## TlGe3SbTe5 [Cm]
HSE results
calculated E$_g$ (direct): 0.45 eV

## Ti$_8$Nb [I4/mmm]
r²SCAN results
atomic volume: 17.4 A^3/atom

## FeCoGa [P$\bar{3}$m1]
r²SCAN results
net magnetic moment μ: 1.31 μB per atom

## Zr2Al3 [Fdd2], (100) surface
r²SCAN results
surface energy: 1.86 J m⁻²

## V$_4$AlSn [Cmmm]
r²SCAN results
modulus of elasticity in shear: 81 GPa
E-modulus: 196 GPa

## Fe$_{13}$Co$_3$ [P4/mmm]
r2SCAN, Reuss's bound at 300 K results
r2SCAN-calculated K$_{Reuss}$ at 300 K: 178.5 GPa

## BaSeF [C2/m]
r2SCAN+rVV10 results
heat of formation: -2.95 eV atom⁻¹

## Ni$_4$(PO$_4$)$_3$ [I$\bar{4}$2d]
r2SCAN+U results
remark: not an altermagnet
current spin polarization P (maximized over direction): 0.00 %
largest altermagnetic band splitting: 0.00 eV
average altermagnetic spin splitting: 0.000 eV